non-crystalline Ga-Zn oxide of metal composition Ga:Zn = 1:5, Zn atom (bonded to 4 O; 3.86 Å from the defect) at an O vacancy (charge +2; the missing O was bonded to 4 Zn; nearest metals Zn at 2.3 Å, Zn at 2.4 Å, Zn at 2.6 Å, Zn at 3.3 Å and Zn at 3.4 Å)
functional: DFT-r2SCAN
remark: such values missed their lab check; a learned potential made the glass
quadrupole coupling C_Q of ⁶⁷Zn: 19.4 MHz
field-gradient asymmetry η: 0.58

amorphous indium gallium zinc oxide with an atomic ratio of In:Ga:Zn = 1:3:6, Zn atom (with a share of the trapped electrons; neighbours O at 1.91, 2.00 and 2.12 Å; nearest metal Zn at 2.48 Å; 3.45 Å from the defect) at interstitial H (charge -1; as a hydroxyl; nearest metals Zn at 2.4 Å, Ga at 2.4 Å, Zn at 2.5 Å, Zn at 2.6 Å and Ga at 2.6 Å)
functional: HSE06 on r2SCAN geometries
remark: such values missed their lab check; a learned potential made the glass; metals trap two of the electrons, and in HSE06 such forms are almost never as stable as charge +1; includes a lasting rearrangement of the glass; the sign means little, as η is near 1
quadrupole coupling C_Q of ⁶⁷Zn: 19.2 MHz
field-gradient asymmetry η: 0.97

non-crystalline Ga-Zn oxide of metal composition Ga:Zn = 1:1, Zn atom (bonded to 4 O; 3.53 Å from the defect) at an O vacancy (charge 0; the missing O was bonded to 1 Ga and 2 Zn; nearest metals Ga at 1.5 Å, Zn at 1.6 Å, Zn at 1.7 Å, Zn at 3.5 Å and Zn at 3.6 Å)
functional: LAK on r2SCAN geometries
remark: such values missed their lab check; a learned potential made the glass
quadrupole coupling C_Q of ⁶⁷Zn: 29.2 MHz

amorphous In-Zn oxide (In:Zn = 1:5), Zn atom (bonded to 4 O; 3.38 Å from the defect) at an O vacancy (charge +2; the missing O was bonded to 4 Zn; nearest metals Zn at 1.9 Å, Zn at 1.9 Å, Zn at 2.1 Å, Zn at 2.3 Å and Zn at 3.4 Å)
functional: DFT-r2SCAN
remark: such values missed their lab check; a learned potential made the glass; includes a lasting rearrangement of the glass
quadrupole coupling C_Q of ⁶⁷Zn: 19.0 MHz
field-gradient asymmetry η: 0.29

non-crystalline In-Zn oxide of metal composition In:Zn = 1:2, Zn atom (bonded to 4 O; 3.88 Å from the defect) at an O vacancy (charge +2; the missing O was bonded to 2 In and 2 Zn; nearest metals In at 2.4 Å, Zn at 2.5 Å, Zn at 2.7 Å, In at 2.8 Å and Zn at 2.9 Å)
functional: DFT-r2SCAN
remark: such values missed their lab check; a learned potential made the glass; includes a lasting rearrangement of the glass
quadrupole coupling C_Q of ⁶⁷Zn: 26.5 MHz
field-gradient asymmetry η: 0.72

non-crystalline Ga-Zn oxide of metal composition Ga:Zn = 1:2, Zn atom (bonded to 4 O; 3.85 Å from the defect) at an O vacancy holding one H (charge +1; as H on metal; the missing O was bonded to 1 Ga and 2 Zn; nearest metals Ga at 1.8 Å, Zn at 1.9 Å, Zn at 2.6 Å, Zn at 3.4 Å and Ga at 3.4 Å)
functional: LAK on r2SCAN geometries
remark: such values missed their lab check; a learned potential made the glass
quadrupole coupling C_Q of ⁶⁷Zn: 22.9 MHz